DFT results

crystal	space group	functional	result
Bi2FeO6	Pnnm	LDA+U	magnetic moment 0.3 μB per atom
Cu7Ni2	P-31m	PBEsol	elastic modulus C33 325.0 GPa; elastic modulus C44 58.60 GPa; Poisson's ratio (Hill) 0.331; longitudinal wave velocity of the polycrystalline aggregate 5.432 km s⁻¹; polycrystalline transverse sound velocity 2.732 km s⁻¹; Debye temperature from elastic constants 409.6 K